Compound	Space group	Case	Theory	Result
ZnO	P63mc	Zn vacancy at the threading mixed (a+c) dislocation, Burgers vector 1/3⟨11-23⟩, line along [0001], glide plane (1-100), lowest core structure found, one defect per 10.4 Å of line	r²SCAN	distance of its best site from the core's centre (charge 0) 3.4 Å; excess Voronoi volume of its best site in the clean core (charge 0) 5.8 %
Ir	Fm-3m	Re on Ir's site at the 1/2⟨110⟩ 60° dislocation, Burgers vector 1/2⟨110⟩, line along ⟨110⟩, glide plane (111), one defect per 8.1 Å of line	PBEsol	distance of its best site from the core's centre 2.1 Å
AlAs	F-43m	Al vacancy at the Al core of the 30° Shockley partial, Burgers vector 1/6⟨112⟩, line along ⟨110⟩, glide plane (111), core structure: glide set, with its core atoms paired along the line, one defect per 16.1 Å of line	r²SCAN	distance of its best site from the core's centre (charge +1) 0.6 Å; excess Voronoi volume of its best site in the clean core (charge +1) 1.9 %
boron nitride	F4̄3m, cubic	V_N at an undissociated perfect screw dislocation, Burgers vector 1/2⟨110⟩, line along ⟨110⟩, lowest-energy core found, one defect per 10.2 Å of dislocation line	r²SCAN	distance of its best site from the core's centre (charge +1) 0.7 Å; excess Voronoi volume of its best site in the clean core (charge +1) 11.2 %